DFT results

compound & space group & system & functional & computed E$_{gap}$ [eV] \\
\hline
AlPd$_5$Mg$_2$ (1 0 0) surface & Pbam & 5.4 Å film & HISS & 0.00 \\
GaNiAg$_2$F$_8$ (0 1 0) surface & Cmmm & 11.1 Å film & r²SCAN+rVV10 & 0.00 \\
CoPt2 & I4/mmm & (110) surface, 3.8 Å film & HSE03 & 0.00 \\
Hg$_2$ZnCo$_3$Zr$_3$ & Amm2 & - & PBEsol+DMFT & 0.00 \\
GaAl$_4$N$_3$As$_2$ & P1 & - & PBEsol & 1.04 \\
AlV$_2$Ti$_3$ & Cmmm & - & r²SCAN+D3(BJ) & 0.00 \\
SbInO$_3$ & R3c & - & HSE12s & 4.43 \\
Al$_2$Ag$_2$Sr (1 1 0) surface & P4/nmm & 4.4 Å film & HSE06 & 0.00 \\